DFT results

Formula  Symmetry  Functional  Mean electron mass [electron masses]
trigonal AlAsGa5Sb5  #156  HSE06  0.11